First-principles data

- monoclinic AlCaGeO6Y [Pc]: r²SCAN calculated energy band gap 5.18 eV